compound & symmetry & case & theory & electron work function [eV] & expt. \\
\hline
orthorhombic Ti5ON4 (105) surface & No. 71 & - & r2SCAN & 2.66 & - \\
orthorhombic La2Zn3Ga5 (130) surface & No. 72 & - & r2SCAN & 3.65 & - \\
monoclinic Pr3CoC4 (100) surface & No. 12 & no spin & r2SCAN & 2.51 & - \\
monoclinic Zr4Cd2O (40-3) surface & No. 12 & - & r2SCAN & 4.20 & - \\
rhombohedral AuSn2P (21-34) surface & No. 166 & - & r2SCAN & 4.44 & - \\
tetragonal CaNb2Ir2 (105) surface & No. 139 & - & r2SCAN+rVV10 & 3.54 & - \\
V2Fe3Pt3 & Pmmm & (111) surface & r2SCAN & 4.44 & - \\
WPt2 & Immm & (013) surface & r2SCAN & 5.26 & - \\
orthorhombic tricobalt boride (101) surface & No. 62 & - & r2SCAN & 4.48 & - \\
V3AsO & Cmcm & (100) surface & r2SCAN & 3.23 & - \\
Zr2TaB6 & P6/mmm & (30-32) surface & r2SCAN & 4.02 & - \\
CaZrPd2 & P4/mmm & (001) surface & r2SCAN & 2.10 & - \\
rhombohedral bismuth (0001) surface & No. 166 & - & r2SCAN+D4 & 4.05 & Bi (α-As type, R-3m): work function 4.3 eV \\
triclinic NaZr5Te10 (01-1) surface & No. 2 & - & r2SCAN+rVV10 & 3.77 & - \\
Ti3GaC2 & P63/mmc & (10-10) surface & PBEsol & 3.91 & - \\
hexagonal SrNi2Ge (10-13) surface & No. 194 & no spin & r2SCAN & 3.37 & - \\